{"compound": "a-SiO2 slab with 4.1 surface OH per nm²", "system": "WF6 adsorbed on a full inhibitor layer of acetic acid (bound by AcOH + OH* → C2H3O2* + H2O; 3.4 per nm²), A = 1.45 nm² per cell", "method": "transition-state theory on optB88-vdW//r2SCAN+rVV10", "remark": "not checked against measurements; one patch of a glass that a learned potential made; the slab has a lower form; with estimated vibrations", "log10 of the molecular desorption rate constant in s⁻¹ at 250 °C": 11.9, "log10 of the molecular desorption rate constant in s⁻¹ at 400 °C": 12.8}